{"formula": "KW4N5", "sg": "P4/mmm", "case": "(001) facet", "xc": "r²SCAN+rVV10", "work function [eV]": 1.33}